With PBEsol, we obtain for Mg2GaAl3O8 in R3m, rhombohedral a strong-absorption onset (α = 10 μm⁻¹) of 4.966 eV, a reflectivity R(λ = 589 nm) of 9.106 %, a real part of the complex refractive index at 589 nm of 1.864, a k at 589 nm of 0.000, a real part of the complex refractive index at 193 nm of 2.042 and a k at 193 nm of 0.294.